Calculated properties

At the r2SCAN level, the (100) surface of Pd5Al2Si in Pbam shows a surface energy of 1.4 J/m².
At the r2SCAN level, the CeAsO(102) surface in I4/mmm shows a surface energy of 0.8 J/m².
At the r2SCAN level, the Sn2RuLa(021) surface in Cmcm shows a surface energy of 0.9 J/m².
According to r2SCAN+rVV10, the (10-10) surface of Pt2Al3 in P-3m1 has a surface energy of 1.9 J/m².